Computed values

PBE0-D3(BJ) gives the gas-phase reaction SeH(SiH3) → SeH + SiH3 a Se-Si internuclear distance to the outgoing ligand in the undissociated reactant of 2.277 Å, a total Mayer-Wiberg bond order to the leaving ligand of 1.02, a reciprocal of the compliance constant of the bond that breaks of 205 N/m, a net Bader charge on the leaving group in the reactant of 0.62 e and a vertical electronic dissociation energy (unrelaxed fragments) of 334 kJ/mol.
PBE0-D3(BJ) predicts that the gas-phase reaction Se(SiMe3)Cl → SeCl + SiMe3 has a Se-Si internuclear distance to the outgoing ligand in the undissociated reactant of 2.311 Å, a total Mayer-Wiberg bond order to the leaving ligand of 0.89, a reciprocal of the compliance constant of the bond that breaks of 173 N/m, a net Bader charge on the leaving group in the reactant of 0.69 e and a vertical electronic dissociation energy (unrelaxed fragments) of 340 kJ/mol.